Calculations on the gas-phase conversion of MoO$_2$I$_2$ to MoO$_2$(NH$_2$NH)I via protonolysis by N$_2$H$_4$ with release of HI with ωB97X-D3(BJ) yield a reaction entropy at 298 K and 1 bar of -12.6 J/(mol K) and a zero-point contribution to the reaction enthalpy of -13.4 kJ/mol.